r²SCAN+rVV10 gives the (331) facet of sodium mercury telluride (Na$_2$HgTe) (#225) a surface energy of 0.36 J/m². r²SCAN+rVV10 gives the (01$\bar{1}$3) facet of Sr$_3$MgCdSb$_2$Te$_2$ (#156) a surface energy of 0.57 J/m². DFT (r2SCAN) predicts that the (0001) surface of CsTl2Bi2Ta3O12 (R-3m) has a surface energy of 0.05 J/m². r²SCAN+rVV10 gives the (-123) surface of CsCdZn3Ga3Al2Te3Se9 (P1) a surface energy of 0.57 J/m². DFT (r2SCAN) predicts that the (10$\bar{1}$1) facet of YRh$_2$ intermetallic (#194) has a surface energy of 1.92 J/m². DFT (r2SCAN) predicts that the (110) surface of Li3Bi3Te2O12 (Ia-3d) (remark: perhaps lowered by a distortion) has a surface energy of 1.45 J/m². DFT (r2SCAN) predicts that the (10-14) surface of Zn2ScSbO6 (R3) has a surface energy of 1.42 J/m². r²SCAN+rVV10 predicts that the (0001) facet of AlSiNTe$_2$ (#156) (remark: may be polar) has a surface energy of 0.20 J/m². DFT (r2SCAN) predicts that the (11$\bar{1}$) facet of sodium lithium lead chloride (NaLi$_6$Pb$_8$Cl$_{24}$) (#2) (remark: perhaps lowered by a distortion) has a surface energy of 0.20 J/m². DFT (r2SCAN) gives the (10$\bar{1}$7) facet of zirconium palladium silicide (Zr$_6$Pd$_{16}$Si$_7$) (#160) a surface energy of 1.66 J/m². DFT (r2SCAN) gives the (20$\bar{1}$) facet of TiGe$_3$O$_8$ (#12) a surface energy of 0.84 J/m². DFT (r2SCAN) predicts that the (102) facet of zirconium tungsten rhenium silicide (Zr$_5$W$_3$Re$_4$Si$_6$) (#38) has a surface energy of 2.79 J/m². DFT (r2SCAN) predicts that the (100) facet of praseodymium iron germanide (PrFeGe$_2$) (#2) has a surface energy of 0.90 J/m². DFT (r2SCAN) predicts that the (230) surface of MgAl2SiP4 (Pmn21) has a surface energy of 0.87 J/m². DFT (r2SCAN) gives the (301) facet of Sr$_2$SiO$_4$ (#62) a surface energy of 0.98 J/m². r²SCAN+rVV10 gives the (10-17) surface of Ba5Ru2O9I2 (R-3m) (remark: perhaps lowered by a distortion) a surface energy of 0.82 J/m². DFT (r2SCAN) gives the (10$\bar{1}$1) facet of NdThB$_2$CN$_3$ (#155) (remark: may be polar) a surface energy of 1.63 J/m². r²SCAN+U+rVV10 gives the (100) surface of Na2Li3Fe5O10 (Pna21) a surface energy of 1.41 J/m². DFT (r2SCAN) gives the (0001) surface of Cu2SiO3 (P6/mmm) a surface energy of 0.36 J/m². DFT (r2SCAN) gives the (221) surface of IrPdGa2 (Fm-3m) a surface energy of 0.93 J/m². DFT (r2SCAN) predicts that the (100) facet of Al$_5$Si$_{18}$C$_{20}$PN$_4$ (#6) (remark: may be polar) has a surface energy of 3.35 J/m². DFT (r2SCAN) gives the (101) surface of Y3NbO7 (C2221) a surface energy of 0.87 J/m². r²SCAN+rVV10 predicts that the (11$\bar{2}$0) facet of SnGe$_3$Te$_4$ (#160) has a surface energy of 0.42 J/m². DFT (r2SCAN) predicts that the (2$\bar{1}$1) facet of Tl$_2$Mg$_{12}$Zn$_{12}$Te$_{13}$Se$_{13}$ (#1) has a surface energy of 0.47 J/m².